[r2SCAN meta-GGA] Pd8In [I4/mmm], (110) surface, 11.8 Å film: E_vac − EF = 4.95 eV
[HISS] In2S2Se, Sb_Se defect in a sheet, x_Sb = 25% (remark: doubtful): E_vac − EF = 6.08 eV